DFT results

monoclinic GaSb3SeTe5 (Pm) was studied in DFT-r2SCAN (remark: doubtful: it includes the strain energy of another functional's geometry), where its E_form equals -0.18 eV/atom.